TaSeS (P-3m1): calculated and measured properties

Band gap. Calculations give 0.00 eV with r2SCAN+rVV10 and 0.00 eV with DFT-HSE06. Measurements give 0 eV (1T, a metal, no gap).